Calculations on the (101) surface of NiPd2 in Immm with DFT (r2SCAN) yield a surface energy γ of 1.53 J m⁻².

With r2SCAN+rVV10, we obtain for the rhombohedral BaIn$_{2}$Sn$_{2}$Sb$_{2}$(01$\bar{1}$8) surface in R$\bar{3}$m a surface energy γ of 0.63 J m⁻².

Calculations on the triclinic Ni$_{12}$Ga$_{7}$GeAs$_{4}$(1$\bar{2}$0) surface in P1 (non-spin-polarized) with DFT (r2SCAN) yield a surface energy γ of 1.39 J m⁻².

With DFT (r2SCAN), we obtain for the monoclinic Si$_{3}$B$_{22}$C$_{4}$(001) surface in Cm (remark: may be polar) a surface energy γ of 2.61 J m⁻².

Calculations on the foordite tin niobate(110) surface with DFT (r2SCAN) yield a surface energy γ of 0.69 J m⁻².

Calculations on the (011) surface of Sr2NiIrO6 in P21/c with r2SCAN+U yield a surface energy γ of 1.14 J m⁻².

With DFT (r2SCAN), we obtain for the monoclinic LiBe$_{4}$In$_{4}$Al$_{5}$Si$_{6}$N$_{20}$(100) surface in Pc (remark: may be polar) a surface energy γ of 2.37 J m⁻².

Calculations on the hexagonal LiHoGe(10$\bar{1}$1) surface in P$\bar{6}$2m with DFT (r2SCAN) yield a surface energy γ of 1.28 J m⁻².

With DFT (r2SCAN), we obtain for the hexagonal Zr$_{3}$Ti$_{3}$Cr$_{6}$Ge$_{5}$Si(0001) surface in P$\bar{6}$2m a surface energy γ of 2.01 J m⁻².

Calculations on the (21-34) surface of PbSnS2 in R-3m with r2SCAN+rVV10 yield a surface energy γ of 0.38 J m⁻².

Calculations on the monoclinic La$_{2}$HfO$_{5}$(001) surface in P2$_{1}$/c with DFT (r2SCAN) yield a surface energy γ of 1.26 J m⁻².

Calculations on the (10-10) surface of Zn2AuInO4 in P63/mmc with DFT (r2SCAN) yield a surface energy γ of 1.07 J m⁻².

With DFT (r2SCAN), we obtain for the (10-1) surface of NbPO5 in C2 a surface energy γ of 0.71 J m⁻².

Calculations on the rhombohedral sodium indate(10$\bar{1}$4) surface in R$\bar{3}$m with DFT (r2SCAN) yield a surface energy γ of 0.79 J m⁻².

Calculations on the (103) surface of Be4HgZnP4 in P-4m2 with DFT (r2SCAN) (remark: perhaps lowered by a distortion) yield a surface energy γ of 0.55 J m⁻².

With r2SCAN+rVV10, we obtain for the monoclinic Tl$_{4}$SnS$_{4}$(20$\bar{1}$) surface in P2/m a surface energy γ of 0.25 J m⁻².

Calculations on the hexagonal CoPd$_{3}$As$_{2}$(10$\bar{1}$1) surface in P$\bar{6}$2m (non-spin-polarized) with DFT (r2SCAN) yield a surface energy γ of 1.00 J m⁻².

With r2SCAN+rVV10, we obtain for the (001) surface of C3N in C2/m a surface energy γ of 0.23 J m⁻².

With DFT (r2SCAN), we obtain for the orthorhombic OsGaAl(110) surface in Fdd2 a surface energy γ of 2.13 J m⁻².

Calculations on the (107) surface of Fe7CoRh6 in P4/mmm with DFT (r2SCAN) yield a surface energy γ of 2.15 J m⁻².

With DFT (r2SCAN), we obtain for the rhombohedral Ta$_{6}$Ni$_{7}$Sn$_{7}$(10$\bar{1}$0) surface in R3 (non-spin-polarized) a surface energy γ of 1.90 J m⁻².

With DFT (r2SCAN), we obtain for the orthorhombic V$_{3}$CoNi$_{2}$Si$_{3}$(010) surface in Pnma a surface energy γ of 2.63 J m⁻².

With r2SCAN+rVV10, we obtain for the tetragonal NaCuTe(001) surface in P4/nmm a surface energy γ of 0.30 J m⁻².

Calculations on the cubic Ti$_{3}$Sn(310) surface in Pm$\bar{3}$n with DFT (r2SCAN) yield a surface energy γ of 1.78 J m⁻².